First-principles data

Crystal  Space group  Case  Method  Result
monoclinic TiCr5  C2/m, monoclinic  under biaxial strain of -1.6% in the (010) plane  r²SCAN+rVV10  calculated band gap 0.00 eV
In5GaAs2P4  C2  -  GAM  hole mass (harmonic mean over directions) 0.110 m_e
orthorhombic Ag2POF5  Imm2, orthorhombic  -  GW (G₀W₀@r²SCAN)  calculated band gap 5.31 eV
Mo2InGaO6  Pm  -  optPBE-vdW  net moment 0.38 μB/atom
Sr8Pt2PdAu  P-1  -  MACE-MPA-0 (machine-learned potential)  energy of formation -0.56 eV/atom
cubic LiSr4B3N6  Im-3m, cubic  -  r2SCAN  mean electronic relative permittivity 3.888; long-wavelength refractive index (mean over directions) 1.972; birefringence (extraordinary less ordinary index) 0.000
rhombohedral ZnSnBi2  R3m, rhombohedral  -  LDA  energy of formation 0.11 eV/atom
tetragonal ZnIn2  I4/mcm, tetragonal  -  LDA  calculated band gap 0.00 eV